crystal, symmetry, theory, inverse range of the screening [Å⁻¹]
BiO6Y3, Ia-3, a fit to the RPA's screening (on r²SCAN's bands), 1.34